Simulation summary

pentatitanium trisilicide (10-10) grown on Lu2WO6(001) by r2SCAN+rVV10 (remark: this method failed a lab check: work of separation) => work of separation 3.80 J/m²
copper(110)/hexagonal molybdenum ditelluride (0001) interface, lattice match 2 by r2SCAN+rVV10 with HSE06 band edges (remark: this method failed a lab check: a barrier's change between two metals on one substrate) => electron barrier 0.278 eV, hole barrier 0.931 eV
niobium arsenide (103)/beryllium telluride (110) interface by r2SCAN+rVV10 with HSE06 band edges (remark: this method failed a lab check: a barrier's change between two metals on one substrate) => electron barrier 1.56 eV, hole barrier 0.828 eV
magnesium bromide/hafnium trisulfide bilayer by r2SCAN+rVV10 with HSE06 band edges (remark: this method failed a lab check: barrier for holes) => hole barrier from the lower sheet into the upper 1.49 eV